Task: estimate the PET-OMat-S (machine-learned potential) result for NiCuAl [Cmcm].
Answer: bulk modulus 150 GPa

Task: estimate the PBEsol result for CuAl4Si [I41/amd].
Answer: bulk modulus 90 GPa